- rhombohedral strontium rhodium fluoride (SrRhF6) [No. 148]: r2SCAN shifted to the HSE06 gap long-wavelength refractive index 1.62, ε∞ 2.64, 589 nm refractive index 1.72, long-wavelength refractive-index anisotropy 0.026, birefringence Δn at 589 nm 0.066, absorption threshold for vertical transitions at α = 1 μm⁻¹ 2.37 eV
- FeTa3S6 [P6322]: r²SCAN magnitude of the Fe spin magnetic moment with spin-orbit coupling 3.20 μB, total spin moment M_spin with spin–orbit coupling (SOC) 3.46 μB per formula unit
- monoclinic zirconium palladium antimonide (Zr3Pd4Sb4) [No. 6]: r²SCAN mean Bader atomic volume of zirconium 15.4 Å^3, mean Bader atomic volume of palladium 20.0 Å^3, mean Bader atomic volume of antimony 26.3 Å^3
- rhombohedral rhodium(III) iodide [No. 148]: r2SCAN shifted to the HSE06 gap+SOC no(589 nm) 4.09, real part of the refractive index for E ∥ c at 589 nm 3.69
- tetragonal intermetallic Lu2CoGa8 [No. 123]: r²SCAN mean Bader atomic volume of lutetium 14.3 Å^3, mean Bader atomic volume of cobalt 13.8 Å^3, mean Bader atomic volume of gallium 18.0 Å^3
- Fr2Cu2TiTe4 [C222]: r2SCAN+rVV10 Cu–Te nearest-neighbor distance 2.62 angstrom, Ti–Te nearest-neighbor distance 2.62 angstrom, Fr–Te nearest-neighbor distance 3.91 angstrom
- hexagonal intermetallic CaPd3Au2 [No. 191]: r²SCAN (remark: metallic, and in good metals electrons carry most of the heat) B/G 2.62, longitudinal sound velocity vL 4.07 km/s, transverse sound velocity 2.05 km/s, average sound speed v_avg 2.30 km/s, ΘD 257 K, κL,min 0.64 W/mK
- Cu2V2O7 [P-1]: r²SCAN C44 42.7 GPa, C55 58.3 GPa, C66 46.7 GPa, C14 -3.7 GPa, C15 33.6 GPa, C16 9.3 GPa
- Au4GaBi [C2/m]: r²SCAN DOS at the Fermi level 0.30 per eV per atom
- monoclinic rubidium gallium bromide (RbGaBr3) [No. 14]: r2SCAN+rVV10 EFG Vzz (Rb) -2.04 ×10²¹ V/m², Rb quadrupolar asymmetry parameter ηQ 0.89, Rb quadrupolar coupling constant CQ (absolute value) 6.59 MHz, highest-frequency Rb NQR line 3.71 MHz, EFG Vzz (Ga) -9.02 ×10²¹ V/m², Ga quadrupolar asymmetry parameter ηQ 0.26
- tetragonal intermetallic Ta4NiGa [No. 124]: r²SCAN gallium 4p occupation number per atom 2.6, centroid of the occupied Ga 4p PDOS (EF = 0) -3.47 eV
- AcCrPuO6 [P-31c]: r²SCAN saturation magnetization 0.44 T
- K4Mg2PbSn [Amm2]: r2SCAN shifted to the HSE06 gap refractive index na at 589 nm 3.18, refractive index at 589 nm for light polarized along b 1.97, real part of the refractive index for E ∥ c at 589 nm 2.87
- orthorhombic intermetallic TiTaPt2 [No. 65]: r²SCAN Ta quadrupolar coupling constant CQ (absolute value) 598 MHz, highest-frequency Ta NQR line 128 MHz
- La3Rh7Sn2 [R-3m]: r²SCAN Drude plasma frequency 2.49 eV, square root of the mean-square Fermi velocity 2.06 ×10⁵ m/s, ρ0λ product 18.5 ×10⁻¹⁶ Ω m², ħω_p,min 2.33 eV, ωp,max 2.80 eV, electrical resistivity times electron mean free path (ρ·λ) for transport along the best axis 14.7 ×10⁻¹⁶ Ω m²
- tetragonal Cs3Te2OF10 [No. 139]: r²SCAN energy above the hull (EAH) 87 meV per atom, crystal binding energy relative to isolated atoms 3.57 eV atom⁻¹, ρ_calc 4.00 g/cm^3, formation energy per atom including spin-orbit coupling -2.418 eV atom⁻¹